{"formula": "Ru6Ta5MoNi4", "sg": "Fmm2, no. 42", "xc": "r²SCAN+rVV10", "remark": "doubtful: it includes the strain energy of another functional's geometry", "energy of mixing from Ru3Mo3Ni2 and Ru3Ta3Ni2 in the P4mm structure [meV/atom]": -22.88}
{"formula": "Ru6Ta3Mo3Ni4", "sg": "Fmm2, no. 42", "xc": "N12", "remark": "doubtful: it includes the strain energy of another functional's geometry", "energy of mixing from Ru3Mo3Ni2 and Ru3Ta3Ni2 in the P4mm structure [meV/atom]": -24.76}